* 4H-SiC (space group P63mc), Mg on Si's site next to vanadium (V, which isn't a vacancy) on Si's site, 4H polytype, charge -1, on the Si site with 4 C at 1.88 to 1.89 Å and the Si site with 4 C at 1.89 to 1.90 Å, atom: Mg with 4 C at 2.07 to 2.14 Å, part of the defect: PBEsol ΔSCF on r²SCAN geometries (remark: such values missed their lab check, which had only other elements; the frozen core may make Mg's shifts 10 to 20% too large) Mg 2p core-level shift with respect to Mg_Si in the -2 charge state 0.67 eV